Simulation summary

With r²SCAN+rVV10, we obtain for CoRe4V3 [Im-3m] (partner: MgO(001)) an interfacial adhesion work with MgO(001) computed using r2SCAN+rVV10 of 2.64 J m-2 and a ratio of work of adhesion to work of cohesion for the interface with MgO(001) (DFT, r2SCAN+rVV10) of 0.34.
Calculations on HfTiC2 [R-3m] (partner: MgO(001)) with r²SCAN+rVV10 yield an interfacial adhesion work with MgO(001) computed using r2SCAN+rVV10 of 2.38 J m-2.